Computed values

LDA run on AlCr3O4Cl4, neutral O vacancy (next to 4 Cr) in a sheet, 24-atom simulation cell (remark: doubtful) finished: electron affinity = 5.2 eV
r2SCAN run on HfMgB4 (Immm) (remark: doubtful: it includes the strain energy of another functional's geometry) finished: formation energy = -0.6 eV per atom